1. Si (Fd-3m), ordered alloy with Sn on 1 of 32 Si sites, neutral Si31Sn cell of symmetry I-43m, in shear on (111) along [11-2], other stresses relaxed: DFT (r2SCAN) relative change in shear-plane spacing at 1.4% shear strain 0.0 %, relative change in shear-plane spacing at 3.5% shear strain 0.0 %, relative change in shear-plane spacing at 7% shear strain 0.1 %, relative change in shear-plane spacing at 10.5% shear strain 0.1 %, relative change in shear-plane spacing at 14% shear strain 0.2 %, relative change in shear-plane spacing at 17.5% shear strain 0.1 %